Simulation summary

formula; symmetry; method; remark; result
TaIrGe; #216; r²SCAN; signs depend on the cell's orientation; Pockels coefficient (r41) -1.12 pm/V
YScO2S; #99; r²SCAN; signs depend on the cell's orientation; "Pockels coefficient (r33) -5.33 pm/V; Pockels coefficient (r51) 4.04 pm/V; Pockels coefficient (r13) 2.70 pm/V"
BeCN2; I-42d; r²SCAN; signs depend on the cell's orientation; "Pockels coefficient (r41) -0.76 pm/V; Pockels coefficient (r63) -0.57 pm/V"
Ca2ZnMoN4; #31; r²SCAN; signs depend on the cell's orientation; "Pockels coefficient (r33) 1.89 pm/V; Pockels coefficient (r23) -0.83 pm/V; Pockels coefficient (r42) -0.51 pm/V; Pockels coefficient (r13) -0.44 pm/V; Pockels coefficient (r51) -0.38 pm/V"
ZrTiSnO6; #102; r²SCAN; signs depend on the cell's orientation; "Pockels coefficient (r33) -3.13 pm/V; Pockels coefficient (r13) -2.58 pm/V; Pockels coefficient (r51) -2.07 pm/V"
Ba3Pb2(BO3)3Br; #20; r²SCAN; signs depend on the cell's orientation; "Pockels coefficient (r52) 0.46 pm/V; Pockels coefficient (r41) 0.44 pm/V; Pockels coefficient (r63) 0.02 pm/V"
ordered Sn0.5Ge0.5O2; #109; r²SCAN; signs depend on the cell's orientation; "Pockels coefficient (r33) 0.21 pm/V; Pockels coefficient (r13) 0.18 pm/V; Pockels coefficient (r51) 0.03 pm/V"
BaSrAg2Te2F2; #99; r²SCAN; signs depend on the cell's orientation; "Pockels coefficient (r13) 1.44 pm/V; Pockels coefficient (r33) -0.50 pm/V; Pockels coefficient (r51) 0.19 pm/V"